Formula & Space group & System & Method & Result \\
\hline
tetragonal FeCoN2 & P-4m2 & +0.8% biaxial strain parallel to (001) & DFT (PBEsol) & softest optical mode frequency at q = 0 (negative if unstable) 128.0 1/cm \\
FeB-type hafnium monosilicide & Pnma & - & AM05 & DOS within ~0.2 eV of EF 0.222 states/eV per atom \\